{"compound": "CoPt2", "space_group": "Immm", "method": "PBEsol", "net magnetic moment μ [μB per atom]": 0.86}
{"compound": "SrReF6", "space_group": "R-3", "method": "r2SCAN", "net magnetic moment μ [μB per atom]": 0.38}